r²SCAN gives orthorhombic IrVHf [Imma, No. 74] a R(450 nm) of 56 %, a R(550 nm) of 57 %, a R(633 nm) of 58 % and a R(650 nm) of 58 %.
r²SCAN predicts that rhombohedral Ru<sub>3</sub>Sc<sub>3</sub>Pa [R3m, No. 160] has a R(450 nm) of 51 %, a R(550 nm) of 53 %, a R(633 nm) of 53 % and a R(650 nm) of 52 %.
r²SCAN predicts that hexagonal Ni<sub>2</sub>Mg [P6<sub>3</sub>/mmc, No. 194] has a R(450 nm) of 59 %, a R(550 nm) of 63 %, a R(633 nm) of 65 % and a R(650 nm) of 64 %.
r²SCAN gives cubic NiAgTe [F-43m, No. 216] a R(450 nm) of 53 %, a R(550 nm) of 36 %, a R(633 nm) of 26 % and a R(650 nm) of 25 %.
r²SCAN predicts that trigonal AlCo<sub>2</sub>Ge<sub>2</sub> [P-3m1, No. 164] has a R(450 nm) of 42 %, a R(550 nm) of 47 %, a R(633 nm) of 48 % and a R(650 nm) of 48 %.
r²SCAN gives tetragonal ZnRh<sub>2</sub>Ni [P4/mmm, No. 123] a R(450 nm) of 62 %, a R(550 nm) of 61 %, a R(633 nm) of 68 % and a R(650 nm) of 69 %.
r²SCAN gives cubic Zn<sub>6</sub>Mn [Fm-3m, No. 225] a R(450 nm) of 64 %, a R(550 nm) of 65 %, a R(633 nm) of 65 % and a R(650 nm) of 66 %.
r²SCAN+rVV10 gives tetragonal SnLa<sub>4</sub>S<sub>3</sub> [I4/mmm, No. 139] a R(450 nm) of 29 %, a R(550 nm) of 31 %, a R(633 nm) of 33 % and a R(650 nm) of 33 %.
r²SCAN gives La4TaN5 [I4] a R(450 nm) of 22 %, a R(550 nm) of 17 %, a R(633 nm) of 14 % and a R(650 nm) of 14 %.
r²SCAN gives monoclinic Ag<sub>2</sub>CuPd<sub>2</sub> [C2/c, No. 15] a R(450 nm) of 54 %, a R(550 nm) of 58 %, a R(633 nm) of 59 % and a R(650 nm) of 59 %.
r²SCAN gives Sc2Si [P4/nmm] a R(450 nm) of 51 %, a R(550 nm) of 53 %, a R(633 nm) of 53 % and a R(650 nm) of 51 %.
r²SCAN predicts that cubic PdRuAs [F-43m, No. 216] has a R(450 nm) of 43 %, a R(550 nm) of 47 %, a R(633 nm) of 55 % and a R(650 nm) of 56 %.
r²SCAN predicts that C15 Zn<sub>2</sub>Zr [Fd-3m, No. 227] has a R(450 nm) of 42 %, a R(550 nm) of 51 %, a R(633 nm) of 59 % and a R(650 nm) of 59 %.
r²SCAN gives orthorhombic Cu<sub>4</sub>CaSi<sub>2</sub> [Cmmm, No. 65] a R(450 nm) of 43 %, a R(550 nm) of 51 %, a R(633 nm) of 59 % and a R(650 nm) of 59 %.
r²SCAN gives tetragonal ZnAuPtPd [P4mm, No. 99] a R(450 nm) of 54 %, a R(550 nm) of 61 %, a R(633 nm) of 62 % and a R(650 nm) of 61 %.
r²SCAN gives orthorhombic NiZrHf [Fddd, No. 70] a R(450 nm) of 55 %, a R(550 nm) of 61 %, a R(633 nm) of 62 % and a R(650 nm) of 62 %.
r²SCAN predicts that tetragonal Pd<sub>5</sub>Sc<sub>4</sub>Ca [P4/mmm, No. 123] has a R(450 nm) of 32 %, a R(550 nm) of 43 %, a R(633 nm) of 60 % and a R(650 nm) of 65 %.
r²SCAN gives orthorhombic In<sub>3</sub>Pt<sub>2</sub>TiY<sub>2</sub> [Amm2, No. 38] a R(450 nm) of 57 %, a R(550 nm) of 62 %, a R(633 nm) of 61 % and a R(650 nm) of 61 %.
r²SCAN+rVV10 predicts that orthorhombic InF (indium monofluoride) [Pnma, No. 62] has a R(450 nm) of 35 %, a R(550 nm) of 31 %, a R(633 nm) of 30 % and a R(650 nm) of 30 %.
r²SCAN gives orthorhombic CoVTi [Cmcm, No. 63] a R(450 nm) of 55 %, a R(550 nm) of 55 %, a R(633 nm) of 57 % and a R(650 nm) of 57 %.
r²SCAN+rVV10 predicts that orthorhombic PdYBaTe<sub>3</sub> [Cmcm, No. 63] has a R(450 nm) of 38 %, a R(550 nm) of 27 %, a R(633 nm) of 26 % and a R(650 nm) of 25 %.
r²SCAN predicts that rhombohedral SnAuLi<sub>6</sub> [R-3m, No. 166] has a R(450 nm) of 46 %, a R(550 nm) of 62 %, a R(633 nm) of 66 % and a R(650 nm) of 65 %.
r²SCAN predicts that orthorhombic Au<sub>2</sub>Pt<sub>2</sub>Sr<sub>3</sub>Ge<sub>4</sub> [Immm, No. 71] has a R(450 nm) of 41 %, a R(550 nm) of 50 %, a R(633 nm) of 47 % and a R(650 nm) of 48 %.
r²SCAN gives Nb8RhSi2Sb4 [I-42m] a R(450 nm) of 49 %, a R(550 nm) of 52 %, a R(633 nm) of 57 % and a R(650 nm) of 58 %.
r²SCAN predicts that BaPd2Ag [R-3m] has a R(450 nm) of 43 %, a R(550 nm) of 40 %, a R(633 nm) of 48 % and a R(650 nm) of 49 %.
r²SCAN gives rhombohedral Ga<sub>4</sub>RuNi<sub>2</sub>Ca [R-3m, No. 166] a R(450 nm) of 44 %, a R(550 nm) of 51 %, a R(633 nm) of 60 % and a R(650 nm) of 61 %.
r²SCAN predicts that CaPdGa2Ge [Imm2] has a R(450 nm) of 53 %, a R(550 nm) of 53 %, a R(633 nm) of 48 % and a R(650 nm) of 47 %.
r²SCAN gives tetragonal Pt<sub>2</sub>Rh<sub>4</sub>Sc<sub>2</sub>B [I4/mmm, No. 139] a R(450 nm) of 60 %, a R(550 nm) of 57 %, a R(633 nm) of 54 % and a R(650 nm) of 53 %.
r²SCAN predicts that monoclinic Ag<sub>5</sub>Y [C2/m, No. 12] has a R(450 nm) of 46 %, a R(550 nm) of 61 %, a R(633 nm) of 66 % and a R(650 nm) of 66 %.
r²SCAN gives tetragonal GaIn<sub>4</sub>Pd [I4<sub>1</sub>/amd, No. 141] a R(450 nm) of 78 %, a R(550 nm) of 75 %, a R(633 nm) of 74 % and a R(650 nm) of 74 %.
r²SCAN predicts that monoclinic Nb<sub>2</sub>HfMgN<sub>4</sub> [P2/m, No. 10] has a R(450 nm) of 35 %, a R(550 nm) of 58 %, a R(633 nm) of 69 % and a R(650 nm) of 70 %.
r²SCAN predicts that Pt4GaSi [P4/mmm] has a R(450 nm) of 54 %, a R(550 nm) of 63 %, a R(633 nm) of 63 % and a R(650 nm) of 63 %.